Compound; Case; Theory; Remark; Energetically favoured charge state throughout the energy gap of In2O3 in the bixbyite structure [e]
oxygen vacancy complexed with chlorine in the vicinity of the interface of amorphous Al2O3 with bixbyite-type In2O3(001); 7.3 Å into the bixbyite In2O3 from interface 1; HSE06; "one site in one model; shallow levels aren't counted"; 1